Computed values

Within LDA, a sheet of ordered Sn0.5Ge0.5Te2 is found to have a computed band gap of 0.0 eV. Within HSE12s, Pd4Cd3Al in I4/mmm is found to have a computed band gap of 0.0 eV. Within HSE06, Na2TiWN4 in I-4 is found to have a computed band gap of 3.5 eV. Within HSE06, Cs3Au2I (cesium gold iodide) in C2/m, #12 (C2/m ordering) is found to have a computed band gap of 3.4 eV. ordered Al0.5In0.5N in P21/m, #11 was studied in v2-sregTM, where its computed band gap equals 0.0 eV. In experiments on Al0.5In0.5N (alloy, wurtzite, P63mc), the optical gap is 2.56 eV (film, sputtered on sapphire, degenerate n-type 10^20-10^21 cm-3, Burstein-Moss shifted). Within PBEsol, In7Te (indium telluride) in Fm-3m, #225 (uniaxial [110] strain of -0.75%) is found to have a computed band gap of 0.0 eV. C8H20Cu2I2N4S4 in P-1 (+0.75% biaxial strain in the (010) plane) was studied in HSE06+D3, where its computed band gap equals 3.3 eV. Within r2SCAN, AgPSe in Pnma, #62 ((001) biaxial strain, ε = -1.6%) is found to have a computed band gap of 0.0 eV. B19 VPt was studied in PBEsol, where its computed band gap equals 0.0 eV. Y6Rh2Al5InGe4 in Amm2 was studied in HSE06, where its computed band gap equals 0.0 eV. intermetallic Co3Rh5 in P4/mmm, #123 was studied in HSE06, where its computed band gap equals 0.0 eV. Within PBEsol+D3(BJ), Cs2N3I in P4/mbm, #127 (in the Cs2N3Br lattice) is found to have a computed band gap of 3.8 eV. intermetallic Ti3Mo4 in I4/mmm, #139 (biaxially strained by +1.6% in the (001) plane, cell otherwise fixed) was studied in MS-PBEl, where its computed band gap equals 0.0 eV. Within HSE06, GaAl6NSb6 in Cm is found to have a computed band gap of 0.0 eV. Within LDA, C26H12S8 in P-1, #2 (P = 2 GPa) is found to have a computed band gap of 1.1 eV. Within WC, a sheet of ordered SnS0.5Se0.5 is found to have a computed band gap of 0.9 eV. Within SCAN, SrRh2O6 in P-31m is found to have a computed band gap of 0.0 eV. Within HSEsol, Cd2Si (cadmium silicide) in Fm-3m, #225 is found to have a computed band gap of 0.0 eV. InAl3P4 in Amm2 (-1% biaxial strain in the (100) plane) was studied in HSE06, where its computed band gap equals 2.2 eV. Within N12, intermetallic ReAu3Cu in C2/c, #15 ((100) biaxial strain, ε = -3%) is found to have a computed band gap of 0.0 eV. Mn3Si in Pm-3n (no spin) was studied in r2SCAN, where its computed band gap equals 0.0 eV. Measurements on Mn3Si (Fm-3m) find a band gap of 0 eV (metallic, no gap). S in P21/c (at 6 GPa) was studied in r2SCAN+D3(BJ), where its computed band gap equals 1.8 eV. Measurements on S (orthorhombic, Fddd) at ambient pressure find a band gap of 2.6 eV. Ti2SnPtS8 in P3m1 (-1.6% biaxial strain in the (0001) plane) was studied in evGW0@r2SCAN, where its computed band gap equals 1.2 eV. intermetallic Co2NiPd in P21/m, #11 (in the Co2NiCu lattice) was studied in HSE06 (remark: doubtful: the cell isn't fully relaxed), where its computed band gap equals 0.0 eV.